formula  space group  case  functional  remark  result
Cu6AgAuZn4  I4/mmm  -  r²SCAN  -  density of states N(E) averaged over approximately EF ± 0.4 eV 0.261 states/eV per atom
C2 Cr3 N3 Ta2  P3m1  -2.25% isotropic strain within the (0001) plane  r²SCAN  -  out-of-plane strain normal to (0001) 0.982 %
B2 Ge2 H12 N2  P2₁/c  P = 1 GPa  rVV10  -  average volume per atom 8.9 A^3/atom
Al4 Bi1 P1 Sb2  I4̄2m  -  PBEsol  -  computed band gap Eg 0.57 eV
Bi2 K1 O6 Sc1  R3  -  SevenNet-0 (machine-learned potential)  -  average volume per atom 15.5 A^3/atom
Ba1 Nd2 O4  Cmcm  -  PBEsol  -  calculated density 7.020 g cm⁻³; average nearest-neighbor distance 2.352 Å; a-axis length 3.511 Å; length of lattice vector b 11.57 Å; c-axis lattice parameter 11.41 Å; mean distance between the neodymium site and the 6 closest atoms 2.369 Å
SrAuS2  R-3m  -  HSE06  -  frequency of the lowest Γ-point optical mode (negative values denote imaginary frequencies) 71.30 1/cm
C1 Ga1 V2  P6₃/mmc  +1.2% isotropic strain within the (101̄0) plane  MACE-MPA-0 (machine-learned potential)  -  average volume per atom 12.1 A^3/atom
Al2 U1  Fd3̄m  -  HSE06  -  density of states N(E) averaged over approximately EF ± 0.2 eV 0.333 states/eV per atom; spin polarization P close to the Fermi level -24.88 %; largest local magnetic moment (spin contribution) 2.574 Bohr magnetons
Ge2 Pd7 Si2  P3m1  -  PBEsol  -  average volume per atom 15.4 A^3/atom
La2CrIr3P4  P-4m2  -  LDA  doubtful: it includes the strain energy of another functional's geometry  enthalpy of formation -1.00 eV per atom
VRe3Te8  R-3m  -  HSE06  -  computed band gap Eg 0.00 eV
Sc5Ag4Cd  P4/mmm  -  HSE06  -  enthalpy of formation -0.30 eV per atom
Cd1 F6 Ga1 In1  P312  -  PBEsol  -  average electron effective mass 0.49 m_e
Au6 Ge1 In1  Pmmm  -  PBEsol  -  average volume per atom 18.0 A^3/atom
Mn1 Pt2 Zr1  P4/mmm  -  WC  -  density of states N(E) averaged over approximately EF ± 0.2 eV 0.577 states/eV per atom; Fermi velocity averaged over the Fermi surface 3.951 10⁵ m/s; spin polarization P close to the Fermi level -79.26 %; largest local magnetic moment (spin contribution) 2.862 Bohr magnetons; orbital magnetic moment of the most magnetic element 0.041 Bohr magnetons